{"formula": "amorphous InGaZnO4 (cooled at 270 K/ps)", "case": "In atom (bonded to 5 O at 2.00 to 2.35 Å), defect-free, quenched sample 3", "xc": "r²SCAN with semicore states", "remark": "such values missed their lab check, which had only other elements; a learned potential made the glass; the sign means little, as η is near 1", "¹¹⁵In C_Q [MHz]": -312}